According to HSE06 hybrid DFT, TbAgS2 (No. 113) (remark: 4f levels left out) has a calculated lowest direct bandgap of 2.19 eV.
According to PBE0, KSc(SO4)2 (No. 164) has a calculated lowest direct bandgap of 7.02 eV.
At the HSE06 hybrid DFT level, Rb2Al2Sb2O7 (No. 164) shows a calculated lowest direct bandgap of 4.81 eV.
At the HSE06 hybrid DFT level, Lu2NbO5(OH) (No. 1) shows a calculated lowest direct bandgap of 5.05 eV.